{"compound": "amorphous In2O3", "system": "O atom (bonded to 3 In; 3.60 Å from the defect) at an O vacancy holding one H (charge +1; as H on metal; the missing O was bonded to 4 In; nearest metals In at 2.2 Å, In at 2.3 Å, In at 2.3 Å, In at 2.6 Å and In at 3.9 Å)", "method": "LAK on r2SCAN geometries", "remark": "such values missed their lab check; a learned potential made the glass", "quadrupole coupling C_Q of ¹⁷O [MHz]": 4.51}
{"compound": "a-InGaZnO (In:Ga:Zn = 4:1:1)", "system": "O atom (bonded to 4 In; 3.43 Å from the defect) at an O vacancy holding one H (charge -1; as H on metal; the missing O was bonded to 3 In; nearest metals In at 1.4 Å, In at 2.2 Å, In at 2.6 Å, In at 3.6 Å and Ga at 3.8 Å)", "method": "r²SCAN", "remark": "such values missed their lab check; a learned potential made the glass; metals trap two of the electrons, and in HSE06 such forms are almost never as stable as charge +1; includes a lasting rearrangement of the glass", "quadrupole coupling C_Q of ¹⁷O [MHz]": -1.24, "field-gradient asymmetry η": 0.27}
{"compound": "amorphous In-Ga-Zn oxide (In:Ga:Zn = 2:3:1)", "system": "O atom (bonded to 1 In, 2 Ga and 1 Zn; 2.79 Å from the defect) at interstitial H (charge -1; as H on metal; nearest metals Ga at 1.7 Å, In at 1.9 Å, Ga at 2.8 Å, Ga at 3.0 Å and Ga at 3.0 Å)", "method": "LAK on r2SCAN geometries", "remark": "such values missed their lab check; a learned potential made the glass; usually not the lowest form at this charge", "quadrupole coupling C_Q of ¹⁷O [MHz]": 3.27}
{"compound": "a-InGaZnO (In:Ga:Zn = 10:1:1)", "system": "O atom (bonded to 4 In; 3.04 Å from the defect) at an O vacancy (charge 0; the missing O was bonded to 2 In and 1 Ga; nearest metals Ga at 1.5 Å, In at 1.6 Å, In at 2.3 Å, In at 3.2 Å and In at 3.5 Å)", "method": "HSE06 on r2SCAN geometries", "remark": "such values missed their lab check; a learned potential made the glass", "quadrupole coupling C_Q of ¹⁷O [MHz]": -1.72}
{"compound": "amorphous InGaZnO4 generated with a cooling rate of 270 K/ps", "system": "O atom (bonded to 2 In, 1 Ga and 1 Zn; 3.04 Å from the defect) at an O vacancy with one H 4.0 Å away (charge -1; as H on metal; the missing O was bonded to 2 In and 1 Ga; the metals nearest to the vacant site are Zn at 1.7 Å, In at 2.0 Å, In at 2.5 Å, Zn at 3.0 Å and Ga at 3.5 Å)", "method": "r²SCAN", "remark": "such values missed their lab check; a learned potential made the glass; it may ionize in a larger cell; metals trap two of the electrons, and in HSE06 such forms are almost never as stable as charge +1", "quadrupole coupling C_Q of ¹⁷O [MHz]": 1.63, "field-gradient asymmetry η": 0.38}
{"compound": "a-InGaZnO (In:Ga:Zn = 3:2:1)", "system": "O atom (bonded to 3 In and 1 Ga; 3.56 Å from the defect) at interstitial H (charge +1; as a hydroxyl; nearest metals Ga at 2.5 Å, In at 2.6 Å, In at 2.7 Å, In at 2.8 Å and In at 2.8 Å)", "method": "HSE06 on r2SCAN geometries", "remark": "such values missed their lab check; a learned potential made the glass", "quadrupole coupling C_Q of ¹⁷O [MHz]": 3.21}
{"compound": "amorphous In-Zn oxide (In:Zn = 1:2)", "system": "O atom (bonded to 4 Zn at 1.93 to 2.03 Å), defect-free, quenched sample 6", "method": "r2SCAN with semicore states", "remark": "such values missed their lab check; a learned potential made the glass; the sign means little, as η is near 1", "quadrupole coupling C_Q of ¹⁷O [MHz]": 1.73}
{"compound": "a-InGaZnO (In:Ga:Zn = 3:1:1)", "system": "O atom (bonded to 4 In; 2.68 Å from the defect) at an O vacancy with one H 3.9 Å away (charge +1; as H on metal; the missing O was bonded to 1 In and 3 Zn; the metals nearest to the vacant site are Zn at 2.0 Å, Zn at 2.1 Å, Zn at 2.4 Å, In at 2.5 Å and In at 3.0 Å)", "method": "LAK on r2SCAN geometries", "remark": "such values missed their lab check; a learned potential made the glass", "quadrupole coupling C_Q of ¹⁷O [MHz]": -2.27}
{"compound": "indium gallium oxide (amorphous, 1 In per 5 Ga)", "system": "O atom (bonded to 1 In and 2 Ga; 2.17 Å from the defect) at an O vacancy (charge 0; the missing O was bonded to 1 In and 2 Ga; nearest metals Ga at 1.3 Å, Ga at 1.8 Å, In at 2.4 Å, Ga at 3.3 Å and Ga at 3.6 Å)", "method": "r²SCAN", "remark": "such values missed their lab check; a learned potential made the glass", "quadrupole coupling C_Q of ¹⁷O [MHz]": 5.91, "field-gradient asymmetry η": 0.75}
{"compound": "indium zinc oxide (amorphous, 1 In per 1 Zn)", "system": "O atom (bonded to 1 In and 3 Zn; 3.10 Å from the defect) at interstitial H (charge +1; as a hydroxyl; nearest metals Zn at 2.5 Å, Zn at 2.5 Å, In at 2.6 Å, Zn at 2.9 Å and Zn at 2.9 Å)", "method": "HSE06 on r2SCAN geometries", "remark": "such values missed their lab check; a learned potential made the glass", "quadrupole coupling C_Q of ¹⁷O [MHz]": 3.31}
{"compound": "gallium zinc oxide (amorphous, 1 Ga per 1 Zn)", "system": "O atom (bonded to 2 Ga and 1 Zn; 3.49 Å from the defect) at interstitial H (charge -1; as H on metal; nearest metals Zn at 1.7 Å, Zn at 1.8 Å, Ga at 3.0 Å, Ga at 3.1 Å and Ga at 3.1 Å)", "method": "LAK on r2SCAN geometries", "remark": "such values missed their lab check; a learned potential made the glass; usually not the lowest form at this charge", "quadrupole coupling C_Q of ¹⁷O [MHz]": 4.98}
{"compound": "a-InGaZnO (In:Ga:Zn = 1:4:1)", "system": "O atom (bonded to 3 Ga and 1 Zn; 2.68 Å from the defect) at an O vacancy (charge +2; the missing O was bonded to 1 In, 1 Ga and 1 Zn; nearest metals Zn at 2.2 Å, In at 2.4 Å, Ga at 2.7 Å, Ga at 3.2 Å and Ga at 3.8 Å)", "method": "r²SCAN", "remark": "such values missed their lab check; a learned potential made the glass", "quadrupole coupling C_Q of ¹⁷O [MHz]": 2.79, "field-gradient asymmetry η": 0.54}
{"compound": "a-InGaZnO (In:Ga:Zn = 5:1:3)", "system": "O atom (bonded to 1 In, 1 Ga and 2 Zn at 1.86 to 2.37 Å), defect-free, quenched sample 6", "method": "r2SCAN with semicore states", "remark": "such values missed their lab check; a learned potential made the glass", "quadrupole coupling C_Q of ¹⁷O [MHz]": -3.66}
{"compound": "indium gallium oxide (amorphous, 2 In per 1 Ga)", "system": "O atom (bonded to 4 In; 2.86 Å from the defect) at an O vacancy holding one H (charge +1; as H on metal; the missing O was bonded to 4 In; nearest metals In at 2.2 Å, In at 2.2 Å, In at 2.4 Å, In at 2.6 Å and In at 3.6 Å)", "method": "HSE06 on r2SCAN geometries", "remark": "such values missed their lab check; a learned potential made the glass", "quadrupole coupling C_Q of ¹⁷O [MHz]": 3.09}
{"compound": "gallium zinc oxide (amorphous, 2 Ga per 1 Zn)", "system": "O atom (bonded to 3 Ga; 2.98 Å from the defect) at interstitial H (charge -1; as H on metal; nearest metals Ga at 1.6 Å, Ga at 2.0 Å, Ga at 2.5 Å, Ga at 3.1 Å and Zn at 3.4 Å)", "method": "LAK on r2SCAN geometries", "remark": "such values missed their lab check; a learned potential made the glass; usually not the lowest form at this charge", "quadrupole coupling C_Q of ¹⁷O [MHz]": 5.62}
{"compound": "indium gallium oxide (amorphous, 1 In per 1 Ga)", "system": "O atom (bonded to 1 In and 2 Ga; to 2 In and 1 Ga without the defect; 1.44 Å from the defect) at an O vacancy (charge +2; the missing O was bonded to 1 In and 2 Ga; nearest metals Ga at 1.9 Å, Ga at 2.1 Å, In at 2.4 Å, In at 3.4 Å and In at 3.6 Å)", "method": "LAK on r2SCAN geometries", "remark": "such values missed their lab check; a learned potential made the glass", "quadrupole coupling C_Q of ¹⁷O [MHz]": 4.97}
{"compound": "amorphous In-Ga-Zn oxide (In:Ga:Zn = 1:2:1)", "system": "O atom (bonded to 3 In and 1 Zn at 2.08 to 2.19 Å), defect-free, quenched sample 7", "method": "r2SCAN with semicore states", "remark": "such values missed their lab check; a learned potential made the glass", "quadrupole coupling C_Q of ¹⁷O [MHz]": 4.48}
{"compound": "amorphous In-Ga oxide (In:Ga = 1:2)", "system": "O atom (bonded to 1 In and 2 Ga; 3.34 Å from the defect) at an O vacancy (charge 0; the missing O was bonded to 1 In and 3 Ga; nearest metals Ga at 1.6 Å, Ga at 1.7 Å, Ga at 2.3 Å, In at 2.7 Å and Ga at 3.2 Å)", "method": "HSE06 on r2SCAN geometries", "remark": "such values missed their lab check; a learned potential made the glass", "quadrupole coupling C_Q of ¹⁷O [MHz]": 5.96}
{"compound": "gallium zinc oxide (amorphous, 5 Ga per 1 Zn)", "system": "O atom (bonded to 3 Ga at 1.87 to 1.92 Å), defect-free, quenched sample 8", "method": "LAK on r2SCAN geometries", "remark": "such values missed their lab check; a learned potential made the glass", "quadrupole coupling C_Q of ¹⁷O [MHz]": 5.57}
{"compound": "amorphous Ga-Zn oxide (Ga:Zn = 1:5)", "system": "O atom (bonded to 1 Ga and 3 Zn at 1.86 to 2.16 Å), defect-free, quenched sample 3", "method": "r2SCAN with semicore states", "remark": "such values missed their lab check; a learned potential made the glass", "quadrupole coupling C_Q of ¹⁷O [MHz]": -3.42}
{"compound": "amorphous Ga-Zn oxide (Ga:Zn = 1:2)", "system": "O atom (bonded to 2 Ga and 1 Zn; 3.99 Å from the defect) at an O vacancy holding two H (charge +2; as one H on metal and a hydroxyl; the missing O was bonded to 2 Ga and 1 Zn; nearest metals Ga at 1.9 Å, Ga at 1.9 Å, Ga at 2.9 Å, Zn at 3.0 Å and Zn at 3.3 Å)", "method": "HSE06 on r2SCAN geometries", "remark": "such values missed their lab check; a learned potential made the glass; the sign means little, as η is near 1", "quadrupole coupling C_Q of ¹⁷O [MHz]": 5.02}
{"compound": "amorphous Ga2O3", "system": "O atom (bonded to 3 Ga at 1.80 to 2.10 Å), defect-free, quenched sample 6", "method": "LAK on r2SCAN geometries", "remark": "such values missed their lab check; a learned potential made the glass", "quadrupole coupling C_Q of ¹⁷O [MHz]": 4.63}
{"compound": "a-InGaZnO (In:Ga:Zn = 4:2:3)", "system": "O atom (bonded to 2 In, 1 Ga and 1 Zn; 3.25 Å from the defect) at an O vacancy with one H 3.7 Å away (charge -1; as H on metal; the missing O was bonded to 1 In, 1 Ga and 2 Zn; the metals nearest to the vacant site are Zn at 1.6 Å, In at 2.0 Å, In at 2.2 Å, Zn at 2.3 Å and Ga at 3.0 Å)", "method": "HSE06 on r2SCAN geometries", "remark": "such values missed their lab check; a learned potential made the glass; it may ionize in a larger cell; metals trap two of the electrons, and in HSE06 such forms are almost never as stable as charge +1", "quadrupole coupling C_Q of ¹⁷O [MHz]": -2.98}
{"compound": "amorphous In-Ga-Zn oxide (In:Ga:Zn = 2:1:3)", "system": "O atom (bonded to 1 In and 3 Zn; 3.58 Å from the defect) at an O vacancy with one H 3.7 Å away (charge +1; as H on metal; the missing O was bonded to 3 In and 2 Zn; the metals nearest to the vacant site are Zn at 2.2 Å, In at 2.2 Å, In at 2.3 Å, In at 2.5 Å and Zn at 2.5 Å)", "method": "r²SCAN", "remark": "such values missed their lab check; a learned potential made the glass", "quadrupole coupling C_Q of ¹⁷O [MHz]": 3.07, "field-gradient asymmetry η": 0.48}
{"compound": "amorphous In-Zn oxide (In:Zn = 1:5)", "system": "O atom (bonded to 4 Zn; 3.76 Å from the defect) at interstitial H (charge +1; as a hydroxyl; nearest metals Zn at 2.2 Å, Zn at 2.4 Å, Zn at 2.4 Å, Zn at 2.7 Å and In at 2.7 Å)", "method": "LAK on r2SCAN geometries", "remark": "such values missed their lab check; a learned potential made the glass; includes a lasting rearrangement of the glass", "quadrupole coupling C_Q of ¹⁷O [MHz]": 1.82}
{"compound": "indium zinc oxide (amorphous, 5 In per 1 Zn)", "system": "O atom (bonded to 4 In at 2.12 to 2.38 Å) (the lower in coupling of 2 such), defect-free, quenched sample 7", "method": "LAK on r2SCAN geometries", "remark": "such values missed their lab check; a learned potential made the glass", "quadrupole coupling C_Q of ¹⁷O [MHz]": -2.38}
{"compound": "a-InGaZnO (In:Ga:Zn = 2:1:2)", "system": "O atom (bonded to 2 In and 2 Zn; 2.67 Å from the defect) at an O vacancy (charge 0; the missing O was bonded to 2 In, 1 Ga and 1 Zn; nearest metals Zn at 1.5 Å, Ga at 1.6 Å, In at 2.7 Å, In at 2.7 Å and Zn at 3.2 Å)", "method": "LAK on r2SCAN geometries", "remark": "such values missed their lab check; a learned potential made the glass; the sign means little, as η is near 1", "quadrupole coupling C_Q of ¹⁷O [MHz]": -1.46}
{"compound": "amorphous In-Ga-Zn oxide (In:Ga:Zn = 1:3:6)", "system": "O atom (neighbours Ga at 1.92 Å (which has 4 O), Ga at 2.00 Å (4 O), Zn at 2.06 Å (4 O), Zn at 2.26 Å (4 O); 2.39 Å from the defect) at an O vacancy (charge +2; the missing O was bonded to 1 Ga and 3 Zn; nearest metals Ga at 2.0 Å, Zn at 2.1 Å, Zn at 2.7 Å, Zn at 2.8 Å and Ga at 3.4 Å)", "method": "LAK on r2SCAN geometries", "remark": "such values missed their lab check; a learned potential made the glass; the sign means little, as η is near 1", "quadrupole coupling C_Q of ¹⁷O [MHz]": -2.31, "field-gradient asymmetry η": 0.97}
{"compound": "amorphous In-Zn oxide (In:Zn = 2:1)", "system": "O atom (bonded to 3 In and 1 Zn; 3.24 Å from the defect) at an O vacancy (charge +2; the missing O was bonded to 3 In; nearest metals In at 1.9 Å, In at 2.2 Å, In at 2.5 Å, In at 3.0 Å and In at 3.2 Å)", "method": "HSE06 on r2SCAN geometries", "remark": "such values missed their lab check; a learned potential made the glass", "quadrupole coupling C_Q of ¹⁷O [MHz]": -2.23}
{"compound": "amorphous In-Ga-Zn oxide (In:Ga:Zn = 1:1:4)", "system": "O atom (bonded to 2 In and 2 Zn at 1.91 to 2.18 Å), defect-free, quenched sample 5", "method": "r2SCAN with semicore states", "remark": "such values missed their lab check; a learned potential made the glass; the sign means little, as η is near 1", "quadrupole coupling C_Q of ¹⁷O [MHz]": 2.21}
{"compound": "a-InGaZnO (In:Ga:Zn = 1:3:2)", "system": "O atom (bonded to 1 In and 2 Ga; 2.62 Å from the defect) at interstitial H (charge -1; as H on metal; nearest metals In at 1.8 Å, In at 2.3 Å, Ga at 2.4 Å, Ga at 2.7 Å and Ga at 3.1 Å)", "method": "HSE06 on r2SCAN geometries", "remark": "such values missed their lab check; a learned potential made the glass; usually not the lowest form at this charge; includes a lasting rearrangement of the glass", "quadrupole coupling C_Q of ¹⁷O [MHz]": -6.07}